## VRuP6 [P-1]
PBE results
heat of formation: -0.42 eV atom⁻¹

## B<sub>4</sub>N<sub>3</sub>As [Pmm2, no. 25]
PBE+D3(BJ) results
heat of formation: -0.22 eV atom⁻¹

## GeO<sub>2</sub> [P4<sub>2</sub>/nmc, no. 137]
optB86b-vdW results
remark: doubtful: it includes the strain energy of another functional's geometry
heat of formation: -1.66 eV atom⁻¹
observed: GeO2 (phase not stated): formation enthalpy = -1.86 eV/atom (298 K)

## intermetallic Cd<sub>5</sub>Ga<sub>3</sub> [R-3m, no. 166]
PBE results
remark: doubtful: it includes the strain energy of another functional's geometry
heat of formation: 0.07 eV atom⁻¹

## TiZrN2 [P-6m2]
LAK results
heat of formation: -1.68 eV atom⁻¹

## CsCl-type ThBi
PBEsol results
heat of formation: -0.60 eV atom⁻¹

## PdNiSi (palladium nickel silicide) [F-43m, no. 216]
LDA results
heat of formation: -0.21 eV atom⁻¹

## Ge<sub>2</sub>SiC [Cm, no. 8]
r2SCAN results
heat of formation: 0.48 eV atom⁻¹

## GaLu<sub>3</sub>O<sub>6</sub> (gallium lutetium oxide) [R3, no. 146]
r2SCAN results
heat of formation: -3.36 eV atom⁻¹

## antiperovskite Mn3GaC [Pm-3m]
SevenNet-l3i5 (machine-learned potential) results
heat of formation: -0.17 eV atom⁻¹

## Ag<sub>2</sub>TaNbO<sub>6</sub> (silver tantalum niobium oxide) [R-3, no. 148]
PW91 results
remark: doubtful: it includes the strain energy of another functional's geometry
heat of formation: -1.95 eV atom⁻¹

## intermetallic Sr<sub>5</sub>Cd<sub>4</sub>Al [P4/mmm, no. 123]
PBEsol results
heat of formation: -0.26 eV atom⁻¹

## intermetallic Pt<sub>3</sub>Zn<sub>3</sub>Sn<sub>2</sub> [Pmm2, no. 25]
PBEsol results
heat of formation: -0.30 eV atom⁻¹

## intermetallic CuCoPtNi [Pmmm, no. 47]
PBE results
heat of formation: 0.00 eV atom⁻¹

## V<sub>4</sub>C<sub>3</sub>N [Pm-3m, no. 221]
r2SCAN results
remark: doubtful: it includes the strain energy of another functional's geometry
heat of formation: -0.72 eV atom⁻¹

## In4Se3S [P3m1]
LDA results
remark: doubtful: it includes the strain energy of another functional's geometry
heat of formation: -0.50 eV atom⁻¹

## TaNb<sub>5</sub>C<sub>2</sub>N<sub>4</sub> [C2/m, no. 12]
PET-OMAD-S (machine-learned potential) results
heat of formation: -1.03 eV atom⁻¹

## intermetallic AgAuCuBi [P3m1, no. 156]
MACE-MPA-0 (machine-learned potential) results
heat of formation: 0.23 eV atom⁻¹

## LaTiO<sub>2</sub>S [P4/mmm, no. 123]
PBE results
heat of formation: -2.53 eV atom⁻¹

## Hg6STe5 [P-4m2]
PBEsol results
heat of formation: -0.12 eV atom⁻¹

## GaGe<sub>2</sub>InTe<sub>5</sub> [P3m1, no. 156]
LDA results
heat of formation: -0.15 eV atom⁻¹

## Li4BaN2 [I41/amd]
PBE results
heat of formation: -0.41 eV atom⁻¹

## intermetallic Mn<sub>3</sub>Co<sub>4</sub> [R-3m, no. 166]
PBE results
remark: doubtful: it includes the strain energy of another functional's geometry
heat of formation: 0.16 eV atom⁻¹

## MnFeCo3Pd3 [P4mm]
PET-OMat-S (machine-learned potential) results
heat of formation: -0.05 eV atom⁻¹

## NiSi2 [Fm-3m]
PBEsol results
heat of formation: -0.44 eV atom⁻¹
observed: formation enthalpy = -92.9 kJ/mol (298 K)

## Co2 Pd2 S1 Se1 Te2 [P3m1]
PBE results
heat of formation: -0.16 eV atom⁻¹

## Sr<sub>3</sub>TiO<sub>5</sub> (strontium titanium oxide) [I4/mcm, no. 140]
MACE-MPA-0 (machine-learned potential) results
heat of formation: -3.08 eV atom⁻¹

## intermetallic Al<sub>2</sub>Ru [Fm-3m, no. 225]
PBE results
heat of formation: -0.32 eV atom⁻¹

## GaBAsSb [R3m, no. 160]
r2SCAN results
remark: doubtful: it includes the strain energy of another functional's geometry
heat of formation: 0.24 eV atom⁻¹

## LiScTaS<sub>4</sub> (lithium scandium tantalum sulfide) [P2/m, no. 10]
PBE results
remark: doubtful: it includes the strain energy of another functional's geometry
heat of formation: -1.43 eV atom⁻¹

## Pb<sub>2</sub>SnHfO<sub>6</sub> (lead tin hafnium oxide) [R3m, no. 160]
SevenNet-0 (machine-learned potential) results
heat of formation: -2.03 eV atom⁻¹

## Ga<sub>2</sub>SbAs [P3m1, no. 156]
PET-OMAD-S (machine-learned potential) results
heat of formation: -0.19 eV atom⁻¹